Simulation summary

| Compound | Symmetry | System | Method | Electronic DOS in a window of about ±0.4 eV centered on the Fermi energy [states/eV per atom] |
|---|---|---|---|---|
| orthorhombic TaMo₂TiSe₈ | No. 25 | Bi substituting for Mo (Bi(Mo)) (site 2 of 2), 1 in every 8 substituted | LDA | 0.555 |
| cubic Pd₃Ba₄ | No. 220 | - | r2SCAN+SOC | 0.567 |
| hexagonal SnTi₂ | No. 194 | Zn substituting for Sn (Zn(Sn)), 1 in every 12 substituted | HSE03 | 0.572 |
| tetragonal Ni₂YGeP | No. 107 | Si substituting for Ge (Si(Ge)), 1 in every 5 substituted | GGA-PBEsol | 0.506 |